formula & symmetry & system & method & result \\
\hline
Ag3CuAl2 & - & (110) film, about 9 Å thick (on the ordered crystal's own axes) & DFT-r2SCAN & work function Φ 4.5 eV \\
AlGeSe & C2/m & - & r2SCAN+D3(BJ) & V/N 24 Å3/atom \\
RaMnTeO6 & P312 & neutral Te interstitial, 27-atom cell & r2SCAN+rVV10 & net spin magnetic moment per cell 9 μB; largest local spin magnetic moment μ$_{spin}$ 2.727 μB \\
La2PtAl & R3m & (11-20) surface, 13.6 Å film & DFT-PBEsol & density of states N(E) averaged over approximately E$_F$ ± 0.2 eV 0.900 states/eV per atom \\